Calculated properties

Task: estimate the r2SCAN+rVV10 result for the band of the symmetric P-H stretch of PH2 bonded to Ge (one mode per cell) at the reacting site after the step PH3(g) → PH2* + H* (at two bonded surface atoms (bare Ge and bare Ge)) on Ge(110) covered with hydrogen except at the reacting site (cell area 1.4 nm²) (remark: the product may have lower forms).
Answer: average length of the stretching bonds 1.421 Å and Cartesian IFC between the bonded atoms in the bond direction 19.7 eV/Å²

Q: What does RPBE ΔSCF on r2SCAN+rVV10 geometries give for a Cl atom (in CH3AlCl; bonded to Al, and to Si of the surface) of reacted AlMe2Cl (split into CH3AlCl (on Co and Si) and CH3 (on Si)) on (111)-oriented CoSi2 with a bare surface ending in the atomic planes Si, Co, Si (adsorbed at a surface density of 0.91 × 10¹⁴ per cm²) (remark: its lab check passed, but had no case like this; other products may be lower)?
A: The Cl 2p3/2 XPS peak position on a Fermi-referenced binding-energy scale calibrated with one measured line is 199.08 eV.

Task: estimate the ωB97M-V/C-PCM//B3LYP-D4 result for the aqueous cleavage of the Si-N bond of Si(NH2)2(OH)-NHSiH3 (a cluster model of silicon nitride) by H2O2 (keeping its O-O bond) (3 further explicit waters, etchant at 1 mol/L, associative path) (remark: this method missed its lab check; the change with temperature is unreliable; ωB97M-V's Si-N barriers are far below those from measured etch rates).
Answer: log10 of the Eyring rate constant per bond (s⁻¹) at 80 °C and 1 M etchant 2.0

Task: estimate the RPBE on rescaled r2SCAN geometries result for a substrate-free layer, 3.05 nm thick, parallel to the (001) plane of titanium monoaluminide (space group P4/mmm) (15 atomic monolayers, Al termination top and bottom, 4-atom cell indexing).
Answer: N(EF) 0.901 states/(eV atom)

Task: estimate the HSE06 on r2SCAN geometries result for an In atom (neighbours O at 2.12, 2.17, 2.19, 2.31 and 2.63 Å; H at 1.78 Å; nearest metal Zn at 3.08 Å; 1.78 Å from the defect) at an O vacancy holding one H (charge +1; as H on metal; the missing O was bonded to 1 In, 1 Ga and 1 Zn; nearest metals In at 1.9 Å, Ga at 2.3 Å, Zn at 2.4 Å, In at 2.8 Å and In at 3.4 Å) in amorphous InGaZnO4 (remark: such values missed their lab check, which had only other elements; a learned potential made the glass).
Answer: ¹¹⁵In quadrupole coupling C_Q (eQV_zz/h) -310 MHz and quadrupolar asymmetry parameter ηQ 0.79

Task: estimate the r2SCAN+rVV10 result for antipolar orthorhombic (Pbca) HfO2 with Al on 12.5% of the cation sites and Ta on 12.5% of the cation sites (stress-free, one quasi-random Hf24Al4Ta4O64 cell).
Answer: crystal volume per cation-sublattice site 31.81 Å³

Q: What does CCSD(T)//ωB97X-D3(BJ) give for the loss of O⁻ from MoO(NH2)2 on gas-phase electron attachment to leave neutral Mo(NH2)2 (remark: not checked against measurements; some of this molecule's thresholds have a large triples correction; a ground state's spin is unsure)?
A: The reaction threshold energy from thermochemistry at 0 K is 5.34 eV.

Task: estimate the LAK on r2SCAN geometries result for an H atom (neighbours Zn at 1.78 Å (which has 4 O), In at 1.96 Å (5 O), In at 2.10 Å (5 O); nearest O at 2.61 and 2.68 Å) at an O vacancy holding one H (charge +1; as H on metal; the missing O was bonded to 2 In, 1 Ga and 1 Zn; nearest metals Zn at 1.8 Å, In at 2.0 Å, In at 2.1 Å, Ga at 2.8 Å and Ga at 3.5 Å) in non-crystalline In–Ga–Zn oxide with [In]:[Ga]:[Zn] = 3:1:2 (remark: such values missed their lab check, which had only other elements; a learned potential made the glass; the sign means little, as η is near 1).
Answer: ²H quadrupole coupling constant C_Q -0.040 MHz and quadrupolar asymmetry parameter ηQ 0.99

Task: estimate the ωB97M-V//ωB97X-D3(BJ) result for the gas-phase dissociation AlCl2(NMe2)⁻ → AlCl2 + NMe2⁻ (remark: not checked against measurements).
Answer: fragmentation energy at 0 K 4.17 eV

Task: estimate the r2SCAN + T-matrix and Boltzmann transport result for a Cd-on-Ga substitution in wurtzite gallium mononitride (1×10²⁰ cm⁻³ of defects in the -1 charge state, neglecting phonon-carrier scattering) (remark: this method missed its lab check on dopants that give free carriers; the defect's scattering is probably a little low).
Answer: mode-averaged phonon-defect scattering rate at 1 THz with only the interatomic force constants (IFCs) perturbed 0.044 ns⁻¹, mode-averaged phonon-defect scattering rate at 1.5 THz with only the interatomic force constants (IFCs) perturbed 0.24 ns⁻¹, mode-averaged phonon-defect scattering rate at 2 THz with only the interatomic force constants (IFCs) perturbed 0.87 ns⁻¹, mode-averaged phonon-defect scattering rate at 3 THz with only the interatomic force constants (IFCs) perturbed 11 ns⁻¹, mode-averaged phonon-defect scattering rate at 4 THz with only the interatomic force constants (IFCs) perturbed 86 ns⁻¹ and mode-averaged phonon-defect scattering rate at 6 THz with only the interatomic force constants (IFCs) perturbed 36 ns⁻¹

Task: estimate the r2SCAN-D4/SMD//B3LYP-D4 result for hydrolysis of the Si–O bond in Si(OH)3-OAl(OH)2(H2O) (aluminum silicate cluster model) by water in aqueous solution (associative reaction in pure water with 3 more waters included explicitly, alternative to the lowest route found) (remark: this method missed its lab check; the metal has fewer neighbors than in many solids, so may react far more easily than its film; the metal may hold too few waters; forms with a further bridge, which can be much lower, were left out).
Answer: largest free energy barrier at 25 °C measured from the reactants or any preceding minimum 79.2 kJ mol⁻¹

Q: What does PBEsol give for polar Pca2₁ ZrO2 containing La on 12.5% of cation sites together with compensating O-site vacancies on 3.12% of O sites (no applied stress, random alloy modelled by one Zr28La4O62 SQS, single-domain, axis convention: 1 the longest axis, 3 parallel to P on the fluorite-referenced branch) (remark: not checked against measurements; the polar phase is strongly distorted; functionals disagree widely)?
A: The piezoelectric coefficient e33 is -0.30 C m⁻².